At the r2SCAN level, rhombohedral As2LaTi (space group R-3m, No. 166) shows an optical absorption per unit volume of a small spherical particle in water between 400 and 700 nm of 13 μm²/μm³ and an optical absorption per unit volume of a small spherical particle in water between 700 and 1350 nm of 7.1 μm²/μm³.